Calculated properties

Q: What does RPBE give for orthorhombic PdLi2O2 in Immm (+1% biaxial strain in the (100) plane)?
A: The lowest optical phonon at the zone centre (negative if imaginary) is 228.2 cm⁻¹.

Q: What does PBE give for tetragonal Zn3MgO4 in I-42m?
A: The lowest optical phonon at the zone centre (negative if imaginary) is 136.5 cm⁻¹.

Task: estimate the PET-OMAD-S (machine-learned potential) result for tetragonal WHf3O8 in P-4m2.
Answer: lowest optical phonon at the zone centre (negative if imaginary) 52.23 cm⁻¹

Q: What does Stillinger-Weber (force field) give for trigonal HgCd2S2Se in P3m1 (-0.8% biaxial strain in the (0001) plane)?
A: The lowest optical phonon at the zone centre (negative if imaginary) is 54.75 cm⁻¹.